First-principles data

- Ta4W3 in #166, Nb-for-Ta substitution (next to 5 Ta and 3 W), 1 in 16: mBEEF (remark: doubtful: it includes the strain energy of another functional's geometry) substitutional energy -0.03 eV
- V2Pd3 in I4/mmm: SCAN+rVV10 density of electronic states g(E) within roughly 0.4 eV on either side of the Fermi level 0.902 states/eV per atom
- Ni4Au3In3 in P2/m: r2SCAN meta-GGA density of electronic states g(E) within roughly 0.4 eV on either side of the Fermi level 0.596 states/eV per atom
- Hf2V3Fe in #194: r2SCAN meta-GGA cell volume per atom 15.4 A^3/atom